* MgS (F-43m), element: Mg: r2SCAN, with a core hole average Mg 2p3/2 binding energy (core-hole method) 48.73 eV, maximum Mg 2p3/2 BE difference between sites 0.00 eV